Computed values

According to DFT (PBE), a neutral vacant N site (VN) in Hf2CN [R-3m] (28-atom supercell, elemental reference states) (remark: doubtful: it includes the strain energy of another functional's geometry) has a defect formation enthalpy ΔH_f of 3.4 eV.

According to DFT (PBE), Ti3Nb3Al2C4 [P-3m1] has a near-Fermi-level density of states (DOS, window half-width ≈ 0.4 eV) of 0.320 states/eV per atom.

At the PBE+D3(BJ) level, substitutional As on the Te site (AsTe) in Pt2S2SeTe [Pm] (with 12.5% arsenic) shows a near-Fermi-level density of states (DOS, window half-width ≈ 0.4 eV) of 0.232 states/eV per atom.

At the DFT (r2SCAN) level, Al2GaSb3 [Cc] shows a density of 4.615 g/cm^3, an average nearest-neighbor distance of 2.662 angstrom, a unit-cell parameter a of 13.04 angstrom, a length of lattice vector b of 7.529 angstrom, a c of 8.383 angstrom and a conventional unit cell angle β of 121.2 deg.